- gaseous MnCp(CO)2(NCMe), name: (acetonitrile)dicarbonyl(cyclopentadienyl)manganese: PBE0-D3(BJ)//ωB97X-D3(BJ) (remark: not checked against measurements; the double hybrid and the other functionals disagree) adiabatic ionisation potential (AIP) 6.14 eV
- a-Ga-Zn-O (cation ratio Ga:Zn = 1:2), H atom (neighbours Zn at 1.58 Å (which has 3 O), Zn at 1.75 Å (3 O); nearest O at 2.56 and 2.75 Å) at interstitial H (charge -1; as H on metal; nearest metals Zn at 1.6 Å, Zn at 1.8 Å, Ga at 3.2 Å, Ga at 3.4 Å and Zn at 3.5 Å): LAK on r²SCAN geometries (remark: such values missed their lab check, which had only other elements; a learned potential made the glass; usually not the lowest form at this charge; includes a lasting rearrangement of the glass) ²H quadrupolar coupling constant (C_Q) 0.074 MHz, η (EFG) 0.30
- zero-bias junction of FE Hf₀.₅Zr₀.₅O₂(001) (Pca2_1) with Ta-terminated TaN(111) on both sides, 8 cation planes thick, ordered alloy, rock-salt TaN strained to fit the film, abrupt single-domain model, polarization counted from cubic fluorite, with 1/2 H added for each outermost cation at its top interface, polarized away from the top interface, at the interface that the polarization points toward: r²SCAN+rVV10 (remark: not checked against measurements) vertical distance between the outermost film cations and the electrode's surface plane 2.54 angstrom, interface-plane rumpling on the electrode side 0.38 angstrom, Bader charge summed over the near half of the electrode, per interface area 1.37 e/nm², mean Bader charge on the outermost oxygen atoms of the film -1.32 e, height of the film's outermost O atom relative to its last cation plane 0.99 angstrom
- Zn/Ti co-substituted wurtzite AlN with cation-site fractions of 16.7% Zn and 16.7% Ti, ε = 0% (biaxial), (0001) film, Al₃₂Zn₈Ti₈N₄₈ SQS supercell, collective wurtzite-to-wurtzite inversion via the layered-hexagonal geometry: r2SCAN meta-GGA (remark: not checked against measurements) polarization reversal barrier 334.9 meV per formula unit, energy of the switched state referenced to the as-built state, dopants staying on the same sites -2.2 meV per formula unit, spontaneous polarization P_s (half the switched charge along c) 128.6 μC/cm²
- Ge(111), with one F on each top Ge atom, etch step Br2(g) → Br (on a further Ge) + Br (on a further Ge), with the surface's Ge-Ge and Ge-Ge parted, and Ge-F formed, and Ge-F parted (the first reaction of Br2 near the Ge-Ge back bond of (*Ge)GeF3; once the site has reacted with 2 F2), 1.25 nm² cell: transition-state theory on r²SCAN+rVV10 (remark: this method missed its lab check on barriers; an adsorbed atom starts beneath the surface; another bond may react more easily) log10 of the rate per vacant site in s⁻¹ for barrier crossing from the gas phase, 1 Torr and 25 °C -9.6, log10 of the rate per vacant site in s⁻¹ for barrier crossing from the gas phase, 1 Torr and 250 °C -4.6, log10 of the rate per vacant site in s⁻¹ for barrier crossing from the gas phase, 1 Torr and 600 °C -1.8, log10 of the first-order rate constant in s⁻¹ for reaction of the adsorbed reactant at 25 °C -4.4, log10 of the first-order rate constant in s⁻¹ for reaction of the adsorbed reactant at 250 °C 2.8, log10 of the first-order rate constant in s⁻¹ for reaction of the adsorbed reactant at 600 °C 6.7
- O-vacancy defect close to the Al₂O₃ (amorphous)/ZnO(11-20) heterointerface, interface 1, depth 5.3 Å into a-Al₂O₃, 3 aluminum neighbors: HSE06 hybrid DFT (remark: one site in one model; includes a wider rearrangement of the stack; not converged with the cell's size; a lower structure may be missing; this method missed its lab check) defect effective U parameter centered on charge state +1 -1.83 eV
- aqueous [Mo(H₃SiO₄)(H₂O)₅]²⁺ ion, octahedral, quartet, ligand bound by 1 O, protonated at O ×3; ligand, in any protonation state: silicate: B3LYP-D4/C-PCM with 12 explicit outer waters mean molybdenum–ligand oxygen bond length 2.050 angstrom, d_avg(Mo–OH₂) 2.163 angstrom, number of solute–outer water hydrogen bonds with the solute as donor 10, number of hydrogen bonds accepted from outer-sphere water molecules 3
- gas-phase formation of SiH₃Br and HBr from SiH₂Br₂ and H₂ by protonolysis: CCSD(T)//ωB97X-D3(BJ) ΔH_rxn at 298 K 74.0 kJ/mol
- gas-phase dissociative electron attachment e⁻ + YH(OiPr)2 → YH(OiPr)⁻ + OiPr: PBE0-D3(BJ)//ωB97X-D3(BJ) (remark: not checked against measurements) minimum energy thermochemically required for the reaction at 0 K 4.06 eV
- MeCp adsorbed on Si-terminated HfSi(210) (axes b < c < a): rev-vdW-DF2 net charge of the adsorbed species by Bader analysis -0.53 e, Δφ on adsorption at 1.07 nm² per adsorbate -0.37 eV, top harmonic vibrational frequency of the adsorbed species 3143 cm^-1
- a-In-Ga-O (cation ratio In:Ga = 2:1), O atom (bonded to 2 In and 2 Ga; 3.83 Å from the defect) at an O vacancy (charge +2; the missing O was bonded to 1 In and 2 Ga; nearest metals Ga at 2.1 Å, In at 2.2 Å, Ga at 2.6 Å, Ga at 2.8 Å and In at 3.6 Å): r2SCAN meta-GGA (remark: not checked against measurements; a learned potential made the glass; includes a lasting rearrangement of the glass; without the cell's charged background, about 0.2 eV higher per unit of positive charge; with the core hole its sign may differ) O 1s binding energy shift in the initial-state approximation, relative to the O mean in the pristine film 0.24 eV, change in the atom's initial-state O 1s binding energy on introducing the defect 0.03 eV
- monoclinic ZrO2 in P21/c, Ga on Zr's site, charge +2, spin 3/2, about C1 symmetry, nucleus: Zr with 7 O at 2.02 to 2.29 Å, 2.29 Å from the atom with the most spin: DD-PBE0 on HSE06 geometries (remark: a lower, rearranged state exists; the isotropic part lacks core polarization) Zr-91 spin-dipolar hyperfine constant A_dip (A∥ = A_iso + 2A_dip) -0.30 MHz
- SiH₃CH₃ on IrSi(011) (axes b < a < c), Si termination, precovered with 7.6 Si per nm², in-plane cell area 1.57 nm²: rev-vdW-DF2 net charge of the adsorbed species by Bader analysis -0.03 e, ΔΦ_ads -0.10 eV, top harmonic vibrational frequency of the adsorbed species 3020 cm^-1
- gaseous Sn(acac), name: (acetylacetonato)tin: G0W0@ωB97X-D3(BJ)//ωB97X-D3(BJ) (remark: not checked against measurements) E_B of occupied level 13 (numbered from the HOMO, degenerate levels grouped) 14.9 eV, E_B of occupied level 14 (numbered from the HOMO, degenerate levels grouped) 15.3 eV, E_B of occupied level 15 (numbered from the HOMO, degenerate levels grouped) 15.5 eV, E_B of occupied level 16 (numbered from the HOMO, degenerate levels grouped) 16.5 eV, E_B of occupied level 17 (numbered from the HOMO, degenerate levels grouped) 16.8 eV, E_B of occupied level 18 (numbered from the HOMO, degenerate levels grouped) 18.5 eV
- H interstitial in amorphous In-Sn-O (In:Sn = 5:1), site average: HISS (remark: a learned potential made the glass; not checked against measurements; leaves out levels buried in the valence band, so may be too shallow; some of its traps are shallow in r2SCAN, and may ionise in a larger cell) occupied Kohn-Sham defect eigenvalue with respect to the CBM at charge -1, OH group beside two trapped electrons -1.24 eV
- a 5-layer stack of H-MoTe2 in AbA BcB CaC BcB CaC stacking, sites lettered from the bottom, anions in capitals: r²SCAN+rVV10 (remark: not checked against measurements) per-interface interlayer cohesive energy 21.64 meV/Å^2, dipole potential step (upper vacuum relative to lower vacuum) -105.7 mV, vertical 2D polarization (up is positive) -0.936 pC/m